{"compound": "wurtzite GaN", "space_group": "P63mc", "system": "B on Ga's site next to B on Ga's site, charge +1, C1 symmetry, local vibrational mode: the 2nd highest of 13 found about its light atoms", "method": "r2SCAN meta-GGA", "remark": "further local modes may be missing", "isotope shift of the harmonic wavenumber (¹⁰B in place of ¹¹B at both of the defect's B) [cm-1]": 31.1}